Simulation summary

With HSE06, we obtain for CoAl$_6$Ge$_2$ in P$\bar{6}$2m a calculated band gap of 0.0 eV.
With r2SCAN, we obtain for a (100) film of Ti2Pt (about 8 Å thick) a calculated band gap of 0.0 eV.
With v2-sregTM, we obtain for the WInO$_4$(010) surface in P2$_1$/c (7.2 Å film) a calculated band gap of 0.0 eV.
Calculations on the LaRhPdSi$_2$(100) surface in I$\bar{4}$m2 (8.3 Å film) with HSE06 yield a calculated band gap of 0.0 eV.
Calculations on ordered Ba$_2$IrAl$_{0.5}$Ga$_{0.5}$ in Pm with HSE12s yield a calculated band gap of 0.0 eV.
With HSE06, we obtain for Sc4InGaN2 in P-6m2 a calculated band gap of 0.0 eV.
Calculations on Sc6In2N in Fm-3m with HSE06 yield a calculated band gap of 0.0 eV.
With HSE12, we obtain for the Y$_2$Au$_2$Bi(100) surface in P4/mbm (3.9 Å film) a calculated band gap of 0.0 eV.
Calculations on the (110) surface of Ti2NbPd in P4/mmm (4.5 Å film) with HSE06 yield a calculated band gap of 0.0 eV.
Calculations on the TaOsSb(110) surface in F$\bar{4}$3m (6.5 Å film) with PBEsol yield a calculated band gap of 0.0 eV.
Calculations on Ga8Al3 in C2/m with PBEsol yield a calculated band gap of 0.0 eV.
Calculations on the BaCaZn(100) surface in P4/nmm (9.6 Å film) with r2SCAN yield a calculated band gap of 0.0 eV.